| formula | case | method | remark | high-frequency dielectric constant along a | b-axis optical permittivity | optical permittivity ε_∞ along c |
|---|---|---|---|---|---|---|
| perovskite KNbO3 | (001) film at 0% biaxial strain, space group R3m, pseudocubic axes a ≤ b | r2SCAN+rVV10 | not checked against measurements; from finite fields, so perhaps 2-3% low | 4.97 | 4.97 | 4.93 |
| rutile TiO2 with 1 Zr for Ti in 8 formula units | stress-free, space group C2/m, the ideal rutile cell's axes a ≤ b | PBEsol | the same calculation in PBEsol on the r2SCAN+rVV10 structure missed its lab check | 6.72 | 6.72 | 8.09 |
| Hf-doped rutile TiO₂ (1 Hf replacing Ti in 8 formula units) | (110) thin film at an equibiaxial strain of 0%, C2/m phase, axes of the rutile prototype with a ≤ b | PBEsol on r2SCAN+rVV10 geometries | this method missed its lab check; for one orientation of the dopants | 6.80 | 6.80 | 8.11 |
| rutile TiO₂ | (110) film at -0.5% biaxial strain, space group Cmmm, the ideal rutile cell's axes a ≤ b | LDA | the same calculation in PBEsol on the r2SCAN+rVV10 structure missed its lab check | 7.42 | 7.42 | 8.83 |
| perovskite SrTiO3 with 3 Ba for Sr in 4 formula units | lowest arrangement found, (110) film at +2% biaxial strain, space group Pm, pseudocubic axes a ≤ b | PBEsol | the same calculation in PBEsol on the r2SCAN+rVV10 structure missed its lab check; for one orientation of the dopants | 5.83 | 5.83 | 5.61 |
| rutile cell of 8 TiO₂ formula units in which 2 In and 2 Ta occupy Ti sites | lowest arrangement found, stress-free, space group Ima2, the ideal rutile cell's axes a ≤ b | PBEsol | the same calculation in PBEsol on the r2SCAN+rVV10 structure missed its lab check | 5.89 | 5.89 | 6.64 |
| rutile TiO2 with 2 Al for Ti and 2 interstitial H in 8 formula units | lowest arrangement found, stress-free, space group P1, the ideal rutile cell's axes a ≤ b | r2SCAN+rVV10 | not checked against measurements; from finite fields, so perhaps 2-3% low | 4.97 | 5.07 | 5.92 |
| perovskite cell of 8 BaTiO₃ units with 7 of its titanium atoms replaced by zirconium | one quasirandom arrangement, vanishing stress tensor, sp. gr. P1, pseudocubic directions labeled so that a ≤ b ≤ c | PBEsol on r2SCAN+rVV10 geometries | this method missed its lab check; its symmetry isn't settled | 5.09 | 5.09 | 5.09 |
| rutile TiO₂ with 2 Ti replaced by Al and 1 oxygen vacancy in a supercell of 16 formula units | most stable candidate in the search, (101) layer of P1 symmetry locked in plane to the MoO₂ lattice, rutile prototype axes | LDA | the same calculation in PBEsol on the r2SCAN+rVV10 structure missed its lab check; the rutile cell can't hold a distortion that may lower it; for one orientation of the dopants | 5.66 | 5.90 | 7.40 |
| perovskite-phase SrSnO₃ | (110) thin film at a biaxial misfit strain of +2%, Pnma symmetry, a ≤ b in pseudocubic notation | LDA | the same calculation in PBEsol on the r2SCAN+rVV10 structure missed its lab check | 4.46 | 4.46 | 4.47 |
| anatase TiO2 with 2 Sc for Ti and 1 Mo for Ti in 16 formula units | lowest arrangement found, stress-free, space group P-4m2, the ideal anatase cell's axes a ≤ b | PBEsol on r2SCAN+rVV10 geometries | this method missed its lab check | 6.54 | 6.54 | 5.98 |
| (001) rs-SrO/rs-BaO SL | alternating 2 and 1 cation layers, zero stress, space group I4/mmm, pseudocubic axes with a ≤ b | PBEsol on r2SCAN+rVV10 geometries | this method missed its lab check | 4.02 | 4.02 | 4.01 |